Simulation summary

compound	symmetry	system	functional	total energy per atom referenced to zero strain [meV atom⁻¹]	uniaxial stress (tension positive) [GPa]
α-quartz-type aluminum phosphate	-	+3% strain along the [11-20] axis, no transverse cell relaxation	CHGNet 0.3.0 (machine-learned potential)	2.100	1.708
hexagonal InGa2N3	P63mc, no. 186	under uniaxial strain of +2% in the [11-20] direction	GFN1-xTB (tight binding)	2.022	2.273